HfSSe in P3m1, trigonal
functional: PET-MAD-S 1.6+D3(BJ) (machine-learned potential)
V/N: 23.6 Å^3/atom

TlH<sub>2</sub>F in P4/mmm, tetragonal, on the lattice of InH2F
functional: DFT-PBE
N(E) within ~0.2 eV of E<sub>F</sub>: 0.085 states/eV per atom

GdYN<sub>2</sub> in P-6m2, hexagonal
functional: PET-OMat-S (machine-learned potential)
formation enthalpy: -1.62 eV atom⁻¹

rocksalt magnesia, +1.6% biaxial strain in the (001) plane
functional: GW (G₀W₀@PBE)
calculated energy band gap: 6.92 eV
lab value: unstrained MgO (NaCl type, Fm-3m): band gap = 8.0 eV